We ran r2SCAN+rVV10 shifted to the HSE06 gap on monoclinic Cs3Pr2PmSe6 (C2/m, monoclinic) and found that its refractive index at 589 nm normal to the ab plane is 2.36, its refractive index for 589 nm light polarised parallel to the b-axis is 2.49 and its n (E ∥ a, λ = 589 nm) is 2.49.
When monoclinic Ba2ReF8 (C2/m, monoclinic) is calculated with r2SCAN shifted to the HSE06 gap, the refractive index for 589 nm light polarised parallel to the b-axis is 1.50, the refractive index at 589 nm for light polarized nearly perpendicular to the ab plane is 1.52 and the refractive index at 589 nm in a direction 3° from the a axis is 1.54.
When Ag2Ge3Te4 (C2/m) is calculated with r2SCAN+rVV10 shifted to the HSE06 gap, the refractive index for 589 nm light polarised parallel to the b-axis is 4.72, the refractive index at 589 nm in a direction 14° from the a axis is 5.02 and the 589 nm refractive index for polarization 23° off the c-axis is 4.84.
We ran r2SCAN+U shifted to the HSE06 gap on trigonal Mg2Ti4O9 (P-3c1, trigonal) and found that its n⊥c (λ = 589 nm) is 1.83 and its refractive index for 589 nm light polarised parallel to the c-axis is 0.34.